DFT results

When an O atom (bonded to 1 In, 1 Ga and 1 Zn; 3.65 Å from the defect) at interstitial H (charge -1; as a hydroxyl; nearest metals Zn at 2.5 Å, Zn at 2.5 Å, Zn at 3.2 Å, Ga at 3.6 Å and In at 3.6 Å) in amorphous InGaZnO4 of low density (4.75 g/cm³) is calculated with HSE06 on r2SCAN geometries (remark: such values missed their lab check; a learned potential made the glass; metals trap two of the electrons, and in HSE06 such forms are almost never as stable as charge +1), the quadrupole coupling C_Q of ¹⁷O is 4.38 MHz.